DFT results

[r2SCAN+rVV10//rev-vdW-DF2] decomposition of surface-bound CH3OH to surface-bound CH3O and H on Mo(321) with 10.8 coadsorbed F atoms per nm², slab cell with a surface area of 1.11 nm² (remark: the same calculation in rev-vdW-DF2 missed its lab check on clean surfaces' barriers): activation barrier from the adsorbed reactant = 0.58 eV, reverse activation barrier from the separately adsorbed products = 1.61 eV, energy of the transition state less that on the clean surface, both relative to the gas = 0.68 eV
[DD-PBE0 + transition-state theory with r2SCAN prefactors] interstitial H in amorphous In-Ga-Zn oxide (In:Ga:Zn = 1:1:2), mean over samples (remark: a learned potential made the glass; the activation energy is too high, to judge by measurements): log10 of the defect's diffusivity in cm²/s (charge +1, at 100 °C) = -17.4, log10 of the defect's diffusivity in cm²/s (charge +1, at 200 °C) = -14.1